Simulation summary

SrGe7P12 in R-3 / hybrid DFT (HSE06) / calculated band-gap energy 1.57 eV
Ti2Zn5Sn in Pbam, 119Sn Mössbauer spectrum / DFT (r2SCAN) / isomer shift (IS) at the Sn site relative to CaSnO3 or SnO2 1.80 mm/s / quadrupole splitting ΔE_Q of Sn -1.70 mm/s / V_zz at the Sn nucleus 20.5 ×10²¹ V/m² / η of the EFG at Sn 0.12
Cs2F5NiOTl in I4mm / r2SCAN+U / average spin moment m_s per Ni site including the moments it induces 2 μ_B
B2BaO10U2 in C2/m / DFT (r2SCAN) / formation energy -3.12 eV atom⁻¹